Simulation summary

- alpha-aluminum(III) oxide in R-3c, gallium-vacancy pair (GaAl–VO), charge -1, spin 1/2, about C1 symmetry, nucleus: Al with 5 O at 1.79 to 2.09 Å, 2.51 Å from the atom with the most spin: PBEsol on HSE06 geometries Voronoi spin population of the atom 0.120 electrons